With DFT (r2SCAN), we obtain for an O atom (bonded to 2 In and 1 Ga; 3.28 Å from the defect) at an O vacancy holding two H (charge 0; as two H on metals; the missing O was bonded to 2 Ga and 1 Zn; nearest metals Zn at 1.8 Å, Ga at 2.0 Å, Ga at 2.2 Å, In at 3.6 Å and Zn at 3.7 Å) in amorphous InGaZnO4 (cooled at 270 K/ps) (remark: not checked against measurements; a learned potential made the glass; includes a lasting rearrangement of the glass; with the core hole its sign may differ) an initial-state contribution to the O 1s binding energy shift from the average over O atoms in the defect-free film of -0.23 eV and an O 1s binding energy shift without final-state effects, relative to the same atom in the absence of the defect of 0.07 eV.